Computed values

Formula	Space group	System	Functional	Energy difference ΔE with respect to the unstrained lattice [meV/atom]	Average in-plane stress (σxx + σyy)/2 (tensile > 0) [GPa]
InAlN2	I-42d	+2.4% biaxial strain in the (001) plane	PBEsol	8.321	4.312